KZrF5 (Immm) by SG4 => calculated band gap 6.1 eV